Simulation summary

polar orthorhombic (Pca21) HfO2 with Yb on 12.5% of the cation sites and compensating vacancies on 3.12% of the O sites, stress-free, one quasi-random Hf28Yb4O62 cell, uniform polarization reversal with the polar and spacer layers swapping roles by r2SCAN+rVV10 (remark: 4f levels left out) -> volume per cation site (TS) 33.66 Å³, calculated E_g (at the transition state) 4.47 eV
tetragonal (P42/nmc) ZrO2 with Pr on 6.25% of the cation sites and compensating vacancies on 1.56% of the O sites, stress-free, one quasi-random Zr30Pr2O63 cell by r2SCAN+rVV10 -> V per cation 34.12 Å³
Hf0.75Zr0.25O2 in the tetragonal P42/nmc structure with La replacing 12.5% of the cations, charge-balanced by vacancies on 3.12% of the O sites, fully relaxed, single Hf21Zr7La4O62 SQS by r2SCAN+rVV10 (remark: the tetragonal cell is distorted, and is tetragonal only on average; nearer to cubic than to tetragonal) -> V per cation 34.31 Å³
wz-AlN with a cation-site Sc concentration of 45.8%, 0 GPa, one Al26Sc22N48 quasirandom supercell, spatially uniform +P to −P switching through P6_3/mmc by r2SCAN+rVV10 -> volume per cation site (TS) 22.92 Å³, ratio of lattice constants c/a at the transition state 1.287, calculated E_g (at the transition state) 1.80 eV
Pca2₁ HfO2 with 6.25% Gd on cation sites, compensated by vacancies on 1.56% of O sites, (001) film, biaxial strain ε = -3%, one quasi-random cation arrangement in a Hf30Gd2O63 cell by r2SCAN+rVV10 -> V per cation 32.24 Å³, ⟨δ_polar⟩ of the anions from fluorite sites 0.293 Å, average in-plane stress (positive = tensile, negative = compressive) -15.2 GPa
wurtzite Al0.75Sc0.25N with Y on 8.33% of the cation sites, (0001) film at -1% biaxial strain, one quasi-random Al32Sc12Y4N48 cell, uniform polarization reversal through the layered hexagonal structure by r2SCAN+rVV10 -> volume per cation site (TS) 21.16 Å³, ratio of lattice constants c/a at the transition state 1.422, calculated E_g (at the transition state) 1.87 eV
antipolar orthorhombic (Pbca) ZrO2 with Ca on 3.12% of the cation sites and compensating vacancies on 1.56% of the O sites, clamped to the polar phase's (111) plane at +2% biaxial strain, in its own lowest orientation, one quasi-random Zr31CaO63 cell by r2SCAN+rVV10 -> V per cation 34.75 Å³, average in-plane stress (positive = tensile, negative = compressive) 7.6 GPa
Pca2₁ ZrO2 with 6.25% La on cation sites, compensated by vacancies on 1.56% of O sites, (001) film, biaxial strain ε = -2%, one quasi-random cation arrangement in a Zr30La2O63 cell by r2SCAN+rVV10 -> V per cation 33.66 Å³, ⟨δ_polar⟩ of the anions from fluorite sites 0.295 Å, average in-plane stress (positive = tensile, negative = compressive) -8.6 GPa